First-principles data

gaseous SiMe(NMe2)2 (name: bis(dimethylamido)(methyl)silicon) was studied in PBE0-D3(BJ)//ωB97X-D3(BJ) (remark: not checked against measurements), where its first vertical ionization energy equals 6.38 eV, its first adiabatic ionization energy equals 5.20 eV, its vertical EA equals 0.06 eV, its adiabatic electron affinity EA_ad equals 0.79 eV and its anion vertical detachment energy equals 1.39 eV.

Within ωB97M-V//ωB97X-D3(BJ), gaseous PtCl(CO) (name: carbonylchloroplatinum) (remark: not checked against measurements) is found to have a first vertical ionization energy of 10.25 eV and a first adiabatic ionization energy of 9.90 eV.

gaseous P(OH)2 (name: dihydroxophosphorus) was studied in PBE0-D3(BJ)//ωB97X-D3(BJ) (remark: not checked against measurements), where its first vertical ionization energy equals 7.73 eV and its first adiabatic ionization energy equals 7.25 eV.

Within B2GP-PLYP-D3(BJ)//ωB97X-D3(BJ), gaseous InMe(iPr) (name: isopropyl(methyl)indium) (remark: not checked against measurements) is found to have a first vertical ionization energy of 6.56 eV, a first adiabatic ionization energy of 5.65 eV, a vertical EA of 0.88 eV, an adiabatic electron affinity EA_ad of 1.26 eV and an anion vertical detachment energy of 1.46 eV.

Within ωB97M-V//ωB97X-D3(BJ), gaseous SO2H2 (name: dihydridodioxosulfur) is found to have a first vertical ionization energy of 12.14 eV.

gaseous Zn(SH) (name: (sulfanyl)zinc) was studied in CCSD(T)//ωB97X-D3(BJ) (remark: not checked against measurements), where its first vertical ionization energy equals 8.17 eV, its first adiabatic ionization energy equals 8.12 eV, its vertical EA equals 1.61 eV, its adiabatic electron affinity EA_ad equals 1.78 eV and its anion vertical detachment energy equals 2.05 eV.

Within B2GP-PLYP-D3(BJ)//ωB97X-D3(BJ), gaseous GaH2(PH3) (name: dihydrido(phosphine)gallium) (remark: not checked against measurements) is found to have a first vertical ionization energy of 6.67 eV, a first adiabatic ionization energy of 5.84 eV, a vertical EA of 0.40 eV, an adiabatic electron affinity EA_ad of 0.88 eV and an anion vertical detachment energy of 1.28 eV.

Within B2GP-PLYP-D3(BJ)//ωB97X-D3(BJ), gaseous TiCl(NMe2)2 (name: chlorobis(dimethylamido)titanium) (remark: not checked against measurements) is found to have a first vertical ionization energy of 6.31 eV and a first adiabatic ionization energy of 6.21 eV.

Within ωB97M-V//ωB97X-D3(BJ), gaseous WO2(OH) (name: hydroxodioxotungsten) (remark: not checked against measurements) is found to have a first vertical ionization energy of 9.79 eV, a first adiabatic ionization energy of 9.21 eV, a vertical EA of 2.03 eV, an adiabatic electron affinity EA_ad of 2.21 eV and an anion vertical detachment energy of 2.36 eV.

Within r2SCAN-D4//ωB97X-D3(BJ), gaseous MnCl(CO)5 (name: pentacarbonylchloromanganese) (remark: not checked against measurements; the double hybrid and the other functionals disagree) is found to have a first vertical ionization energy of 8.87 eV and a vertical EA of 0.82 eV.

Within CCSD(T)//ωB97X-D3(BJ), gaseous MeN=CH2 (name: N-methylmethanimine) is found to have a first vertical ionization energy of 9.95 eV and a first adiabatic ionization energy of 9.09 eV.

Within ωB97M-V//ωB97X-D3(BJ), gaseous AsH2(OEt) (name: ethoxyarsine) (remark: not checked against measurements) is found to have a first vertical ionization energy of 10.14 eV and a first adiabatic ionization energy of 9.05 eV.

gaseous AlMe2(CH2tBu) (name: dimethyl(neopentyl)aluminium) was studied in r2SCAN-D4//ωB97X-D3(BJ) (remark: this method's mean absolute error is over its lab check's limit), where its first vertical ionization energy equals 8.65 eV.

Within B2GP-PLYP-D3(BJ)//ωB97X-D3(BJ), gaseous iPr (name: isopropyl radical) (remark: not checked against measurements) is found to have a first vertical ionization energy of 7.67 eV.

Within B2GP-PLYP-D3(BJ)//ωB97X-D3(BJ), gaseous MnH(CO)4 (name: tetracarbonylhydridomanganese) (remark: not checked against measurements) is found to have a first vertical ionization energy of 9.52 eV, a vertical EA of 2.70 eV, an adiabatic electron affinity EA_ad of 2.88 eV and an anion vertical detachment energy of 3.07 eV.

gaseous HfCl4(NMe3) (name: tetrachloro(trimethylamine)hafnium) was studied in B2GP-PLYP-D3(BJ)//ωB97X-D3(BJ) (remark: not checked against measurements), where its first vertical ionization energy equals 10.68 eV, its adiabatic ionization energy (cation is a weakly bound complex of fragments) equals 8.59 eV, its vertical EA equals 0.15 eV, its adiabatic electron affinity EA_ad equals 0.52 eV and its anion vertical detachment energy equals 1.29 eV.

gaseous SnH (name: tin monohydride) was studied in PBE0-D3(BJ)//ωB97X-D3(BJ) (remark: not checked against measurements), where its first vertical ionization energy equals 7.35 eV, its first adiabatic ionization energy equals 7.35 eV, its vertical EA equals 1.19 eV, its adiabatic electron affinity EA_ad equals 1.21 eV and its anion vertical detachment energy equals 1.20 eV.

gaseous CrCp (name: (cyclopentadienyl)chromium) was studied in ωB97M-V//ωB97X-D3(BJ), where its first vertical ionization energy equals 6.41 eV and its first adiabatic ionization energy equals 6.26 eV.

Within r2SCAN-D4//ωB97X-D3(BJ), gaseous W(CO)5(N2) (name: pentacarbonyl(dinitrogen)tungsten) (remark: not checked against measurements) is found to have a first vertical ionization energy of 8.49 eV, a first adiabatic ionization energy of 8.49 eV, a vertical EA of 0.80 eV, an adiabatic electron affinity (AEA) with the anion as a loose complex of fragments of 1.32 eV and an anion VDE (anion is a weakly bound complex of fragments) of 2.50 eV.

Within r2SCAN-D4//ωB97X-D3(BJ), gaseous LaCl3(AsH3) (name: (arsine)trichlorolanthanum) (remark: not checked against measurements) is found to have a first vertical ionization energy of 9.89 eV, a first adiabatic ionization energy of 8.95 eV, a vertical EA of 0.67 eV, an adiabatic electron affinity EA_ad of 1.17 eV and an anion vertical detachment energy of 1.48 eV.

gaseous PhEt (name: ethylbenzene) was studied in r2SCAN-D4//ωB97X-D3(BJ) (remark: this method's mean absolute error is over its lab check's limit), where its first vertical ionization energy equals 8.68 eV.

Within ωB97M-V//ωB97X-D3(BJ), gaseous SiHF2 (name: difluorosilyl radical) (remark: not checked against measurements) is found to have a first vertical ionization energy of 9.51 eV, a vertical EA of 1.15 eV and an anion vertical detachment energy of 2.32 eV.

Within PBE0-D3(BJ)//ωB97X-D3(BJ), gaseous SiF3(NH2) (name: aminotrifluorosilane) (remark: not checked against measurements) is found to have a first vertical ionization energy of 11.34 eV and a first adiabatic ionization energy of 10.56 eV.

Within ωB97M-V//ωB97X-D3(BJ), gaseous AlEtCl (name: chloro(ethyl)aluminium) (remark: not checked against measurements) is found to have a first vertical ionization energy of 7.52 eV, a vertical EA of 1.16 eV, an adiabatic electron affinity EA_ad of 1.61 eV and an anion vertical detachment energy of 1.90 eV.

gaseous TeOF2 (name: difluorooxotellurium) was studied in ωB97M-V//ωB97X-D3(BJ) (remark: not checked against measurements), where its first vertical ionization energy equals 11.47 eV, its first adiabatic ionization energy equals 11.00 eV, its vertical EA equals 0.60 eV and its anion vertical detachment energy equals 3.59 eV.

Within r2SCAN-D4//ωB97X-D3(BJ), gaseous LaBr2 (name: lanthanum dibromide) is found to have a first vertical ionization energy of 6.01 eV.

gaseous Si(SiH3)Cl3 (name: trichloro(silyl)silane) was studied in CCSD(T)//ωB97X-D3(BJ), where its first vertical ionization energy equals 10.72 eV and its first adiabatic ionization energy equals 9.77 eV.

gaseous ZnEt(NiPr2) (name: (diisopropylamido)(ethyl)zinc) was studied in PBE0-D3(BJ)//ωB97X-D3(BJ) (remark: not checked against measurements), where its first vertical ionization energy equals 7.06 eV and its first adiabatic ionization energy equals 6.83 eV.

gaseous HfCp2Me (name: bis(cyclopentadienyl)(methyl)hafnium) was studied in B2GP-PLYP-D3(BJ)//ωB97X-D3(BJ) (remark: not checked against measurements), where its first vertical ionization energy equals 5.58 eV and its first adiabatic ionization energy equals 5.56 eV.

Within B2GP-PLYP-D3(BJ)//ωB97X-D3(BJ), gaseous ZnEt(vinyl) (name: ethyl(vinyl)zinc) (remark: not checked against measurements) is found to have a first vertical ionization energy of 9.02 eV and a first adiabatic ionization energy of 8.47 eV.

gaseous InI3 (name: indium triiodide) was studied in PBE0-D3(BJ)//ωB97X-D3(BJ) (remark: not checked against measurements), where its first vertical ionization energy equals 9.24 eV, its first adiabatic ionization energy equals 9.08 eV and its adiabatic electron affinity EA_ad equals 2.46 eV.

Within B2GP-PLYP-D3(BJ)//ωB97X-D3(BJ), gaseous Co(OAc) (name: (acetato)cobalt) (remark: not checked against measurements; spin-contaminated; an electronic state is unsure) is found to have a first vertical ionization energy of 7.18 eV, a first adiabatic ionization energy of 6.94 eV, a vertical EA of 1.09 eV and an adiabatic electron affinity (AEA) for forming the rearranged anion of 1.40 eV.